Computed values

## amorphous phase of In-Ga-Zn-O with 1:1:4 cation stoichiometry, In atom (with a share of the trapped electrons; neighbours O at 2.14 and 2.20 Å; nearest metal Zn at 2.62 Å; 3.81 Å from the defect) at an O vacancy holding one H (charge -1; as H on metal; the missing O was bonded to 1 Ga and 2 Zn; nearest metals Ga at 1.9 Å, Zn at 2.0 Å, Zn at 2.5 Å, Zn at 3.5 Å and Zn at 3.6 Å)
DFT-r2SCAN results
remark: not checked against measurements; a learned potential made the glass; metals trap two of the electrons, and in HSE06 such forms are almost never as stable as charge +1; includes a lasting rearrangement of the glass; without the cell's charged background, about 0.2 eV higher per unit of positive charge; with the core hole its sign may differ
In 1s binding energy shift without final-state effects, relative to the In average in the defect-free film: 0.57 eV
In 1s BE shift (initial state only, same atom, defective minus pristine): 0.55 eV

## polar orthorhombic HfO₂ with Si substituting for 6.25% of the cations, film orientation (111), biaxial strain +1%, one Hf₃₀Si₂O₆₄ SQS, switching path: uniform, via Pbcm, oxygen through the cation planes
DFT-r2SCAN results
remark: the same calculation in r2SCAN+rVV10 missed its lab check; real films switch at far lower fields
intrinsic coercive field from the maximum slope of the switching path, forward: 19.8 MV/cm
intrinsic coercive field from the maximum slope of the switching path, backward: 21.7 MV/cm

## a-Si:H supercell of composition H₁₂Si₁₀₈ (hydrogen atomic fraction 10%), one CH4 molecule, at the bottleneck of a single glass model, 9-ring of Si atoms, centered 1.64 Å from the nearest atom of the undeformed glass, closest gas–glass pair H–H at 1.96 Å
transition-state theory on r2SCAN+rVV10 results
remark: not checked against measurements; a learned potential made the glass; bonds of the glass change; a lower path may be missing; uncertain by an order of magnitude or more; a real film may be far more permeable
common logarithm of that cell's permeation coefficient in mol/(m s Pa) for a dilute gas at 25 °C: -116.9
common logarithm of that cell's permeation coefficient in mol/(m s Pa) for a dilute gas at 200 °C: -79.4
common logarithm of that cell's permeation coefficient in mol/(m s Pa) for a dilute gas at 400 °C: -60.3

## amorphous In-Ga oxide (In:Ga = 1:5), O atom (bonded to 3 Ga; 3.63 Å from the defect) at interstitial H (charge -1; as a hydroxyl; nearest metals Ga at 2.6 Å, Ga at 2.6 Å, Ga at 2.7 Å, Ga at 2.8 Å and Ga at 2.8 Å)
DFT-r2SCAN results
remark: such values missed their lab check; a learned potential made the glass; metals trap two of the electrons, and in HSE06 such forms are almost never as stable as charge +1; includes a lasting rearrangement of the glass
¹⁷O quadrupolar coupling constant C_Q: 5.46 MHz
η_Q: 0.11